DFT results

Cu₃LiS₈ (R-3) by r2SCAN, from the optical spectrum → plasma frequency of the conduction electrons 3.69 eV
Ta2MoS6 (P3m1) by r2SCAN, from the optical spectrum → plasma frequency of the conduction electrons 2.87 eV
OsB2 (P63/mmc), wavelength: 208, thickness: 10 by r2SCAN, from the optical spectrum → plasma frequency of the conduction electrons 3.95 eV
Re₂O₃NF₂ (Pmmm) by r2SCAN+rVV10, from the optical spectrum → plasma frequency of the conduction electrons 5.74 eV
LuTe₃ (P4/nmm) by r2SCAN+rVV10, from the optical spectrum → plasma frequency of the conduction electrons 6.02 eV
Ca3Pt (P6322) by r2SCAN, from the optical spectrum → plasma frequency of the conduction electrons 1.77 eV
ZnCu₄Sc (F-43m), wavelength: 633, thickness: 10 by PBE, from the optical spectrum → plasma frequency of the conduction electrons 4.50 eV
HgK₄C₁₆ (P-3m1), wavelength: 633, thickness: 10 by PBEsol, from the optical spectrum → plasma frequency of the conduction electrons 3.26 eV